We ran r²SCAN on Sr5V3O13 in P6_3/m and found that its magnetic moment is 0.00 Bohr magnetons per atom.